Calculated properties

amorphous InGaZnO4 of low density (5.53 g/cm³), Zn atom (bonded to 5 O; 2.32 Å from the defect) at an O vacancy (charge +2; the missing O was bonded to 3 Ga and 1 Zn; nearest metals Ga at 2.1 Å, Zn at 2.3 Å, Ga at 2.4 Å, Ga at 2.4 Å and Ga at 3.1 Å)
functional: DFT (r2SCAN)
remark: not checked against measurements; a learned potential made the glass; without the cell's charged background, about 0.2 eV higher per unit of positive charge; with the core hole its sign may differ
ΔEB(Zn 1s, initial state) with respect to the pristine-film Zn average: 0.30 eV
initial-state chemical shift of the Zn 1s XPS binding energy from the same atom's defect-free value: 0.54 eV

amorphous phase of In-Ga-Zn-O with 2:1:2 cation stoichiometry, Zn atom (bonded to 5 O; 3.61 Å from the defect) at an O vacancy (charge 0; the missing O was bonded to 1 In, 1 Ga and 2 Zn; nearest metals Zn at 1.5 Å, Ga at 1.7 Å, In at 1.9 Å, Zn at 2.6 Å and Zn at 3.6 Å)
functional: DFT (r2SCAN)
remark: not checked against measurements; a learned potential made the glass; with the core hole its sign may differ
ΔEB(Zn 1s, initial state) with respect to the pristine-film Zn average: -0.32 eV
initial-state chemical shift of the Zn 1s XPS binding energy from the same atom's defect-free value: -0.01 eV

amorphous phase of In-Ga-Zn-O with 1:1:4 cation stoichiometry, Zn atom (bonded to 4 O; 2.51 Å from the defect) at interstitial H (charge +1; as a hydroxyl; nearest metals Zn at 2.5 Å, In at 2.6 Å, Ga at 2.7 Å, In at 2.8 Å and Zn at 2.9 Å)
functional: DFT (r2SCAN)
remark: not checked against measurements; a learned potential made the glass; without the cell's charged background, about 0.2 eV higher per unit of positive charge; with the core hole its sign may differ
ΔEB(Zn 1s, initial state) with respect to the pristine-film Zn average: 0.01 eV
initial-state chemical shift of the Zn 1s XPS binding energy from the same atom's defect-free value: -0.16 eV

amorphous indium zinc oxide with an atomic In:Zn ratio of 1:3, Zn atom (bonded to 4 O; 3.64 Å from the defect) at an O vacancy holding one H (charge -1; as H on metal; the missing O was bonded to 4 Zn; nearest metals Zn at 1.3 Å, Zn at 1.7 Å, Zn at 1.7 Å, Zn at 2.8 Å and In at 3.3 Å)
functional: DFT (r2SCAN)
remark: not checked against measurements; a learned potential made the glass; it may ionize in a larger cell; metals trap two of the electrons, and in HSE06 such forms are almost never as stable as charge +1; includes a lasting rearrangement of the glass; without the cell's charged background, about 0.2 eV higher per unit of positive charge; with the core hole its sign may differ
ΔEB(Zn 1s, initial state) with respect to the pristine-film Zn average: 0.18 eV
initial-state chemical shift of the Zn 1s XPS binding energy from the same atom's defect-free value: -0.13 eV

amorphous In-Ga-Zn oxide (In:Ga:Zn = 2:1:3), Zn atom (bonded to 4 O; to 5 O without the defect; 3.13 Å from the defect) at an O vacancy holding one H (charge -1; as H on metal; the missing O was bonded to 1 In and 2 Zn; nearest metals Zn at 1.9 Å, Zn at 2.2 Å, In at 2.4 Å, In at 2.8 Å and Zn at 3.1 Å)
functional: DFT (r2SCAN)
remark: not checked against measurements; a learned potential made the glass; it may ionize in a larger cell; metals trap two of the electrons, and in HSE06 such forms are almost never as stable as charge +1; without the cell's charged background, about 0.2 eV higher per unit of positive charge; with the core hole its sign may differ
ΔEB(Zn 1s, initial state) with respect to the pristine-film Zn average: -0.71 eV
initial-state chemical shift of the Zn 1s XPS binding energy from the same atom's defect-free value: 0.12 eV

amorphous In-Ga-Zn oxide (In:Ga:Zn = 5:1:6), Zn atom (bonded to 4 O; 3.77 Å from the defect) at an O vacancy holding one H (charge -1; as H on metal; the missing O was bonded to 1 In, 1 Ga and 1 Zn; nearest metals Ga at 1.6 Å, In at 2.2 Å, Zn at 2.9 Å, In at 3.3 Å and In at 3.5 Å)
functional: DFT (r2SCAN)
remark: not checked against measurements; a learned potential made the glass; it may ionize in a larger cell; metals trap two of the electrons, and in HSE06 such forms are almost never as stable as charge +1; without the cell's charged background, about 0.2 eV higher per unit of positive charge; with the core hole its sign may differ
ΔEB(Zn 1s, initial state) with respect to the pristine-film Zn average: -0.25 eV
initial-state chemical shift of the Zn 1s XPS binding energy from the same atom's defect-free value: 0.06 eV

amorphous In-Zn oxide (In:Zn = 1:2), Zn atom (bonded to 4 O; 2.98 Å from the defect) (the higher in shift of 2 such) at an O vacancy (charge 0; the missing O was bonded to 2 In and 2 Zn; nearest metals In at 1.5 Å, Zn at 1.9 Å, In at 2.6 Å, Zn at 3.0 Å and Zn at 3.0 Å)
functional: DFT (r2SCAN)
remark: not checked against measurements; a learned potential made the glass; with the core hole its sign may differ
ΔEB(Zn 1s, initial state) with respect to the pristine-film Zn average: 0.65 eV
initial-state chemical shift of the Zn 1s XPS binding energy from the same atom's defect-free value: 0.17 eV

amorphous phase of In-Ga-Zn-O with 1:1:2 cation stoichiometry, Zn atom (bonded to 4 O; 3.78 Å from the defect) at an O vacancy (charge 0; the missing O was bonded to 1 In, 1 Ga and 2 Zn; nearest metals Ga at 1.7 Å, Zn at 1.7 Å, In at 1.8 Å, Zn at 2.3 Å and In at 3.4 Å)
functional: DFT (r2SCAN)
remark: not checked against measurements; a learned potential made the glass; with the core hole its sign may differ
ΔEB(Zn 1s, initial state) with respect to the pristine-film Zn average: 0.25 eV
initial-state chemical shift of the Zn 1s XPS binding energy from the same atom's defect-free value: 0.01 eV

amorphous phase of In-Ga-Zn-O with 3:2:1 cation stoichiometry, Zn atom (bonded to 4 O; 3.87 Å from the defect) at an O vacancy holding one H (charge -1; as H on metal; the missing O was bonded to 2 In and 1 Zn; nearest metals In at 2.0 Å, Zn at 2.3 Å, In at 2.5 Å, Ga at 2.8 Å and Ga at 3.4 Å)
functional: DFT (r2SCAN)
remark: not checked against measurements; a learned potential made the glass; it may ionize in a larger cell; metals trap two of the electrons, and in HSE06 such forms are almost never as stable as charge +1; without the cell's charged background, about 0.2 eV higher per unit of positive charge; with the core hole its sign may differ
ΔEB(Zn 1s, initial state) with respect to the pristine-film Zn average: 0.61 eV
initial-state chemical shift of the Zn 1s XPS binding energy from the same atom's defect-free value: 0.10 eV

amorphous gallium zinc oxide with an atomic Ga:Zn ratio of 1:5, Zn atom (bonded to 4 O; 3.20 Å from the defect) at an O vacancy (charge +2; the missing O was bonded to 1 Ga and 2 Zn; nearest metals Zn at 2.0 Å, Ga at 2.0 Å, Zn at 2.5 Å, Zn at 3.2 Å and Ga at 3.2 Å)
functional: DFT (r2SCAN)
remark: not checked against measurements; a learned potential made the glass; without the cell's charged background, about 0.2 eV higher per unit of positive charge; with the core hole its sign may differ
ΔEB(Zn 1s, initial state) with respect to the pristine-film Zn average: 0.01 eV
initial-state chemical shift of the Zn 1s XPS binding energy from the same atom's defect-free value: 0.29 eV

amorphous gallium zinc oxide with an atomic Ga:Zn ratio of 1:1, Zn atom (bonded to 4 O; 3.28 Å from the defect) at interstitial H (charge -1; as a hydroxyl; nearest metals Zn at 2.3 Å, Ga at 2.3 Å, Ga at 2.5 Å, Ga at 3.2 Å and Zn at 3.3 Å)
functional: DFT (r2SCAN)
remark: not checked against measurements; a learned potential made the glass; it may ionize in a larger cell; metals trap two of the electrons, and in HSE06 such forms are almost never as stable as charge +1; includes a lasting rearrangement of the glass; without the cell's charged background, about 0.2 eV higher per unit of positive charge; with the core hole its sign may differ
ΔEB(Zn 1s, initial state) with respect to the pristine-film Zn average: -1.08 eV
initial-state chemical shift of the Zn 1s XPS binding energy from the same atom's defect-free value: 0.06 eV

amorphous phase of In-Ga-Zn-O with 3:1:1 cation stoichiometry, Zn atom (bonded to 3 O; to 4 O without the defect; 2.79 Å from the defect) at an O vacancy (charge +2; the missing O was bonded to 2 In and 2 Zn; nearest metals In at 2.2 Å, In at 2.3 Å, Zn at 2.4 Å, Zn at 2.8 Å and Zn at 3.0 Å)
functional: DFT (r2SCAN)
remark: not checked against measurements; a learned potential made the glass; without the cell's charged background, about 0.2 eV higher per unit of positive charge; with the core hole its sign may differ
ΔEB(Zn 1s, initial state) with respect to the pristine-film Zn average: 0.71 eV
initial-state chemical shift of the Zn 1s XPS binding energy from the same atom's defect-free value: 0.78 eV

amorphous phase of In-Ga-Zn-O with 1:3:2 cation stoichiometry, Zn atom (bonded to 5 O; 3.70 Å from the defect) at an O vacancy holding one H (charge +1; as H on metal; the missing O was bonded to 1 In and 2 Ga; nearest metals Ga at 1.9 Å, Ga at 1.9 Å, In at 2.7 Å, Zn at 3.4 Å and In at 3.5 Å)
functional: DFT (r2SCAN)
remark: not checked against measurements; a learned potential made the glass; without the cell's charged background, about 0.2 eV higher per unit of positive charge; with the core hole its sign may differ
ΔEB(Zn 1s, initial state) with respect to the pristine-film Zn average: 0.24 eV
initial-state chemical shift of the Zn 1s XPS binding energy from the same atom's defect-free value: 0.10 eV

amorphous phase of In-Ga-Zn-O with 1:3:6 cation stoichiometry, Zn atom (bonded to 5 O; 3.55 Å from the defect) at an O vacancy (charge 0; the missing O was bonded to 1 In, 2 Ga and 1 Zn; nearest metals Ga at 1.6 Å, Ga at 1.7 Å, Zn at 1.8 Å, In at 2.8 Å and Ga at 3.2 Å)
functional: DFT (r2SCAN)
remark: not checked against measurements; a learned potential made the glass; with the core hole its sign may differ
ΔEB(Zn 1s, initial state) with respect to the pristine-film Zn average: -0.48 eV
initial-state chemical shift of the Zn 1s XPS binding energy from the same atom's defect-free value: -0.06 eV